First-principles data

compound	symmetry	theory	theoretical Eg,dir − Eg (GLLB-SC) [eV]
RbTl₃Cr₂O₈	P2₁/m, No. 11	GLLB-SC	0.16
TaNS	Pmmn	GLLB-SC	0.11